DFT results

Calculations on BeHg2SeTe2 [No. 156] with PET-MAD-S 1.6 (machine-learned potential) (remark: doubtful: the cell is unstable against strain in DFT) yield a stiffness matrix element C11 of 43.02 GPa, a stiffness matrix element C12 of 47.75 GPa, a stiffness matrix element C13 of 33.30 GPa, a stiffness matrix element C33 of 97.35 GPa and a stiffness matrix element C44 of 15.53 GPa.
Calculations on TaVSi [No. 139] with PET-OMAD-S (machine-learned potential) yield a stiffness matrix element C11 of 182.8 GPa, a stiffness matrix element C12 of 194.3 GPa, a stiffness matrix element C13 of 108.5 GPa, a stiffness matrix element C33 of 366.6 GPa and a stiffness matrix element C44 of 56.00 GPa.
With DFT-PBEsol, we obtain for Y2S2Te [No. 139] (remark: doubtful: the cell is unstable against strain in DFT) a stiffness matrix element C11 of 75.71 GPa, a stiffness matrix element C12 of 48.60 GPa, a stiffness matrix element C13 of 19.24 GPa, a stiffness matrix element C33 of 90.75 GPa and a stiffness matrix element C44 of -20.38 GPa.
Calculations on Ni4Co5Ti [No. 123] with PET-OMat-S (machine-learned potential) yield a stiffness matrix element C11 of 170.2 GPa, a stiffness matrix element C12 of 224.1 GPa, a stiffness matrix element C13 of 130.7 GPa, a stiffness matrix element C33 of 305.7 GPa and a stiffness matrix element C44 of 102.5 GPa.
Calculations on Ta2Ni [I4/mmm] with PET-OMat-S (machine-learned potential) yield a stiffness matrix element C11 of 237.3 GPa, a stiffness matrix element C12 of 165.8 GPa, a stiffness matrix element C13 of 160.9 GPa, a stiffness matrix element C33 of 270.8 GPa and a stiffness matrix element C44 of 61.88 GPa.
Calculations on In2NiAu [No. 156] with PET-OMat-S (machine-learned potential) yield a stiffness matrix element C11 of 56.22 GPa, a stiffness matrix element C12 of 49.81 GPa, a stiffness matrix element C13 of 61.79 GPa, a stiffness matrix element C33 of 114.2 GPa and a stiffness matrix element C44 of 0.34 GPa.
With MACE-MPA-0 (machine-learned potential), we obtain for RuNiPtGa [F-43m] a stiffness matrix element C11 of 186.3 GPa, a stiffness matrix element C12 of 216.0 GPa and a stiffness matrix element C44 of 64.78 GPa.
Calculations on Pd2ScSb [No. 225] with DFT-PBEsol (remark: doubtful: the cell is unstable against strain in DFT) yield a stiffness matrix element C11 of 114.3 GPa, a stiffness matrix element C12 of 144.9 GPa and a stiffness matrix element C44 of 59.79 GPa.